Simulation summary

Calculations on the etch step (*O)3Si(OCH3) + H2O(g) → (*O)3Si(OH) + CH3OH(g) (H2O replacing OCH3) on α-cristobalite SiO2(101) with a surface OCH3 density of 4.9 nm⁻² (simulation cell of 1.63 nm²) with transition-state theory on rev-vdW-DF2//r2SCAN+rVV10 (remark: r2SCAN+rVV10 missed its lab check on barriers) yield a log10 of the forward rate per vacant site (s⁻¹) from the gas at a reactant partial pressure of 1 Torr and 25 °C of -15.5, a log10 of the forward rate per vacant site (s⁻¹) from the gas at a reactant partial pressure of 1 Torr and 250 °C of -8.2, a log10 of the forward rate per vacant site (s⁻¹) from the gas at a reactant partial pressure of 1 Torr and 600 °C of -4.1, a common logarithm of the rate coefficient in s⁻¹ for crossing the barrier from the adsorbed state at 25 °C of -12.2, a common logarithm of the rate coefficient in s⁻¹ for crossing the barrier from the adsorbed state at 250 °C of -2.3 and a common logarithm of the rate coefficient in s⁻¹ for crossing the barrier from the adsorbed state at 600 °C of 2.9.